Computed values

We ran PBEsol on r²SCAN+rVV10 geometries on TiO2 (anatase, 8 f.u. cell, 1 Zr in place of Ti) ((001) film at +2% biaxial strain, space group P2, the ideal anatase cell's axes a ≤ b) (remark: not checked against measurements) and found that its ⟨Z*_aa⟩ of O is -3.09 e, its bb component of the Born effective charge tensor averaged over O sites is -3.09 e and its mean oxygen Born dynamical charge along c is -2.85 e.

We ran ωB97M-V//ωB97X-D3(BJ) on gaseous Ga(NEt2)2 (name: bis(diethylamido)gallium) and found that its N(2p) character of the hole left by vertical ionisation is 30 %, its Ga(4s) character of the hole left by vertical ionisation is 28 %, its Ga(4p) character of the hole left by vertical ionisation is 24 %, its H(1s) character of the hole left by vertical ionisation is 6 %, its C(2p) character of the hole left by vertical ionisation is 5 % and its proportion of the orbital vacated on vertical ionisation lying outside the occupied shells of the free atoms is 4 %.

We ran r²SCAN+rVV10 on one CO molecule in SiO2 in a low-density amorphous state (at one supercell's bottleneck, ringed by 9 Si and 9 O atoms and centred 2.6 Å from the nearest atom of the empty host, with a closest C–O contact of 2.75 Å) (remark: the glass is a bond-switching model) and found that its distance covered in the barrier-crossing hop is 4.7 Å, its greatest start-to-end displacement of an atom of the glass matrix in the activated hop is 0.0 Å, its migration energy E_m for that individual jump from its shallower side, computed with coarser settings is 0.18 eV and its diffusion barrier of that individual hop from its more stable site, with coarser settings is 0.19 eV.

When the gas-phase dissociative ionization e⁻ + SnH3(NHMe) → SnH3 + NHMe⁺ (rearranged) + 2 e⁻ is calculated with ωB97M-V//ωB97X-D3(BJ) (remark: not checked against measurements), the thermochemical threshold E_th(0 K) is 8.73 eV.

We ran ωB97M-V//ωB97X-D3(BJ) on F-atom loss on electron ionization of gaseous SnF3(OH) (products: SnF2(OH)⁺ + F + 2 e⁻) (remark: not checked against measurements) and found that its thermochemical threshold E_th(0 K) is 13.99 eV.

We ran B2GP-PLYP-D3(BJ)//ωB97X-D3(BJ) on the gas-phase ion-pair formation e⁻ + Bi(vinyl)3 → Bi(vinyl)2⁺ + C2H3⁻ + e⁻ (remark: not checked against measurements) and found that its thermochemical threshold E_th(0 K) is 8.72 eV.

When methyl alcohol adsorbed on a bare (110)-oriented NiAl substrate (non-dissociative adsorption, θ = 1.08 nm⁻²) is calculated with RPBE, the min. d(O–Al), adsorbate O to surface Al is 2.13 Å.

We ran HSE06 on r²SCAN geometries on magnesium on the gallium site at the undissociated basal-plane screw dislocation in hexagonal gallium nitride (P6_3mc) (Burgers vector 1/3⟨11-20⟩, line along ⟨11-20⟩, core structure: shuffle set, in the middle of a six-membered ring, one defect per 12.7 Å of line) (remark: the same calculation in r2SCAN missed its lab check in Si) and found that its segregation energy to the dislocation with E_F at VBM + 0.16 eV, sign chosen so that positive means attraction is 0.97 eV and its segregation energy to the dislocation with E_F at VBM + 2.98 eV, sign chosen so that positive means attraction is 0.71 eV.